Computed values

| formula | symmetry | theory | formation energy [eV per atom] |
|---|---|---|---|
| Nd-Ni-Al compound NdNiAl | Pnma | DFT (PBEsol) | -0.50 |